Computed values

orthorhombic Ba2TiSnO6 in Pmm2, As at the O position (site 1 of 5), substitution level 1/24 | SevenNet-l3i5 (machine-learned potential) | substitution energy: 7.13 eV
rhombohedral Sr3MgN in R-3m, F at the N position, substitution level 1/7 | r2SCAN+D4 | substitution energy: -5.26 eV
minium (red lead), As at the Pb position (6-fold site), substitution level 1/12 | r2SCAN+rVV10 | substitution energy: -0.34 eV
tetragonal Ga3Al3N4P2 in P-4m2, Se at the P position, substitution level 1/8 | MACE-MPA-0 (machine-learned potential) | substitution energy: -0.16 eV
L21 TiCo2Al, Pt at the Ti position, substitution level 1/8 | MS0 (remark: doubtful: it includes the strain energy of another functional's geometry) | substitution energy: 1.28 eV
Sc2CuSi3 in Fmmm, Zn substituting for Cu, 1 in 6 | HSE06 | substitution energy: 0.79 eV
tetragonal LaRhBN in P4/nmm, Y at the La position, substitution level 1/8 | PET-OMat-S (machine-learned potential) | substitution energy: -0.07 eV
glaserite-type K3NaMo2O8 in P-3m1, S at the O position (3-fold site), substitution level 1/24 | HSE06 | substitution energy: 2.07 eV
rhombohedral CaMnIn4Se8 in R3m, S at the Se position (next to 4 In), substitution level 1/16 | PBEsol | substitution energy: -0.06 eV
tetragonal Ba2RhBiN in P4/mmm, O at the N position, substitution level 1/6 | SOGGA (remark: doubtful: it includes the strain energy of another functional's geometry) | substitution energy: -2.34 eV
orthorhombic antimony telluride in Fdd2, Pb at the Sb position, substitution level 1/12 | PBEsol (remark: doubtful) | substitution energy: -0.28 eV
trigonal Sc6PtSn2 in P31m, Cd at the Sn position, substitution level 1/12 | r2SCAN+SOC (remark: doubtful: it includes the strain energy of another functional's geometry) | substitution energy: 1.27 eV
Hf6PtSn in Pm-3, Fe substituting for Pt, 1 in 4 | PBEsol | substitution energy: 3.01 eV
trigonal CsK2YbP2O8 in P-3m1, Se at the O position (site 1 of 2), substitution level 1/16 | HSE06 (remark: doubtful: it includes the strain energy of another functional's geometry) | substitution energy: 3.02 eV
niobium trisulfide-I in P-1, Ta at the Nb position (site 1 of 2), substitution level 1/8 | rVV10 | substitution energy: 0.23 eV
trigonal Sn6Ge5Si in P3m1, Al at the Ge position (site 2 of 5), substitution level 1/15 | HSE06 | substitution energy: -0.34 eV
cubic BaIrP in P213, Se at the P position, substitution level 1/8 | r2SCAN+SOC (remark: doubtful: it includes the strain energy of another functional's geometry) | substitution energy: 0.31 eV
tetragonal Sr4SbAs in P4/mmm, Ca at the Sr position, substitution level 1/16 | r2SCAN-L (remark: doubtful: it includes the strain energy of another functional's geometry) | substitution energy: 0.09 eV
trigonal TiMo3S2Te6 in P3m1, Se at the Te position (site 1 of 6), substitution level 1/24 | r2SCAN+rVV10 | substitution energy: -1.00 eV
AlB2-type hafnium diboride in P6/mmm, Ti at the Hf position, substitution level 1/8 | rev-vdW-DF2 (remark: doubtful: it includes the strain energy of another functional's geometry) | substitution energy: 0.18 eV
orthorhombic InAl3PAs3 in Pmm2, Pb at the In position, substitution level 1/4 | r2SCAN+rVV10 | substitution energy: 1.69 eV
hexagonal NbNi7 in P-6m2, Al at the Ni position (site 3 of 3), substitution level 1/21 | PBEsol | substitution energy: -0.95 eV
hexagonal HfZrNbN3 in P-6m2, Ti at the Hf position, substitution level 1/8 | r2SCAN+SOC (remark: doubtful: it includes the strain energy of another functional's geometry) | substitution energy: 0.10 eV
SnBiSe in P3m1, In substituting for Bi (next to 3 Bi and 3 Se), 1 in 8 | HSE06 (remark: doubtful: it includes the strain energy of another functional's geometry) | substitution energy: 0.34 eV
SrHgO2 in R-3m, In substituting for Hg, 1 in 7 | r2SCAN | substitution energy: 0.11 eV
trigonal HfZr3S4Se4 in P3, P at the S position (next to 1 Hf and 2 Zr), substitution level 1/12 | r2SCAN+D3(BJ) (remark: doubtful) | substitution energy: 2.75 eV
monoclinic indium niobate, Lu at the Nb position, substitution level 1/4 | r2SCAN | substitution energy: 3.67 eV
Hf6BGe2 in P31m, Ta substituting for Hf (14-fold site), 1 in 18 | HSE06 | substitution energy: -0.13 eV
rhombohedral In2CrAlO6 in R3, Si at the Al position, substitution level 1/4 | HSE06 (remark: doubtful: it includes the strain energy of another functional's geometry) | substitution energy: 2.99 eV
cotunnite hafnium oxide in Pnma, In at the Hf position, substitution level 1/8 | PET-OMat-S (machine-learned potential) | substitution energy: 7.70 eV
trigonal Y3NiIn2Ga3 in P31m, Al at the Ga position, substitution level 1/9 | HSE06 | substitution energy: -0.05 eV
trigonal Zr2Ta2AlC3 in P3m1, B at the C position (site 4 of 6), substitution level 1/24 | MACE-MPA-0 (machine-learned potential) | substitution energy: 0.75 eV